{"formula": "titanium indium antimonide Ti₅In₂Sb", "sg": "I4/mmm, No. 139", "case": "(100) surface plane, 6.2 Å slab", "xc": "DFT-r2SCAN", "mean NN distance [Å]": 2.858, "film thickness t from the outermost nuclear positions [Å]": 4.549, "shortest nearest-neighbor distance [Å]": 2.783}
{"formula": "intermetallic TiAl₇", "sg": "P2/m, No. 10", "case": "neutral aluminum-on-titanium antisite (AlTi), 32-atom supercell, Ti-rich conditions", "xc": "rev-vdW-DF2", "remark": "doubtful: it includes the strain energy of another functional's geometry", "E_form [eV]": 0.92}